DFT results

| compound | symmetry | system | functional | calculated bandgap [eV] | measured |
|---|---|---|---|---|---|
| cadmium metastannate | R-3c | (0001) in-plane biaxial strain of +1% | DD-r²SCANH | 2.9 | unstrained CdSnO3 (perovskite): band gap 3.0 eV |